First-principles data

Ir4Ga3Si (Im-3m) was studied in PBEsol, where its volume equals 13.6 Å³ per atom.